{"compound": "Sr2V3O9", "space_group": "No. 9", "method": "r²SCAN+U and HSE06", "stiffness matrix element C46 [GPa]": -8.2}
{"compound": "Nd(HCO2)3", "space_group": "R3m", "method": "r2SCAN", "stiffness matrix element C11 [GPa]": 135, "stiffness matrix element C12 [GPa]": 70.5, "stiffness matrix element C13 [GPa]": 53.6, "stiffness matrix element C33 [GPa]": 129, "stiffness matrix element C44 [GPa]": 32.9, "stiffness matrix element C14 [GPa]": -9.5}
{"compound": "CoGaAlO4", "space_group": "No. 76", "method": "r²SCAN+U and HSE06", "stiffness matrix element C16 [GPa]": -0.4}
{"compound": "Zn2GaPN4", "space_group": "No. 82", "method": "r2SCAN", "stiffness matrix element C11 [GPa]": 298, "stiffness matrix element C12 [GPa]": 141, "stiffness matrix element C13 [GPa]": 160, "stiffness matrix element C33 [GPa]": 285, "stiffness matrix element C44 [GPa]": 155, "stiffness matrix element C66 [GPa]": 138}
{"compound": "CoGa2S4 (cobalt thiogallate)", "space_group": "No. 82", "method": "r²SCAN and PBEsol+U", "stiffness matrix element C16 [GPa]": 0.1}
{"compound": "Tl3Cu3Ta2S8", "space_group": "No. 5", "method": "r²SCAN+rVV10 and r²SCAN", "stiffness matrix element C11 [GPa]": 33.8, "stiffness matrix element C12 [GPa]": 12.1, "stiffness matrix element C13 [GPa]": 14.3, "stiffness matrix element C22 [GPa]": 93.9, "stiffness matrix element C23 [GPa]": 19.1, "stiffness matrix element C33 [GPa]": 35.8}
{"compound": "Cu2ZnSiTeS3", "space_group": "No. 8", "method": "r2SCAN", "stiffness matrix element C46 [GPa]": -1.7}
{"compound": "InGa3N4", "space_group": "Cm", "method": "r2SCAN", "stiffness matrix element C11 [GPa]": 315, "stiffness matrix element C12 [GPa]": 101, "stiffness matrix element C13 [GPa]": 123, "stiffness matrix element C22 [GPa]": 310, "stiffness matrix element C23 [GPa]": 116, "stiffness matrix element C33 [GPa]": 295}
{"compound": "LaAlWO6", "space_group": "No. 149", "method": "r2SCAN", "stiffness matrix element C11 [GPa]": 286, "stiffness matrix element C12 [GPa]": 131, "stiffness matrix element C13 [GPa]": 97.8, "stiffness matrix element C33 [GPa]": 192, "stiffness matrix element C44 [GPa]": 53.6, "stiffness matrix element C15 [GPa]": -30.0}
{"compound": "FeGeSbO6", "space_group": "P42nm", "method": "r²SCAN+U and HSE06", "stiffness matrix element C11 [GPa]": 289, "stiffness matrix element C12 [GPa]": 181, "stiffness matrix element C13 [GPa]": 156, "stiffness matrix element C33 [GPa]": 484, "stiffness matrix element C44 [GPa]": 121, "stiffness matrix element C66 [GPa]": 220}
{"compound": "Ge(SO4)2", "space_group": "R3", "method": "r2SCAN", "stiffness matrix element C11 [GPa]": 109, "stiffness matrix element C12 [GPa]": 30.8, "stiffness matrix element C13 [GPa]": 51.9, "stiffness matrix element C33 [GPa]": 115, "stiffness matrix element C44 [GPa]": 40.2, "stiffness matrix element C14 [GPa]": -6.0}
{"compound": "LiGaO2 (lithium metagallate)", "space_group": "No. 33", "method": "r2SCAN", "stiffness matrix element C11 [GPa]": 181, "stiffness matrix element C12 [GPa]": 73.1, "stiffness matrix element C13 [GPa]": 56.5, "stiffness matrix element C22 [GPa]": 148, "stiffness matrix element C23 [GPa]": 55.4, "stiffness matrix element C33 [GPa]": 163}